Computed values

YOF(011̄2) on a Ti(0001) substrate; r2SCAN+rVV10 (remark: an idealized interface; this method failed its lab check); clamped-ion inverse interface capacitance -3.0 m²/F; frozen-ion interfacial contribution to the equivalent oxide thickness -1.0 Å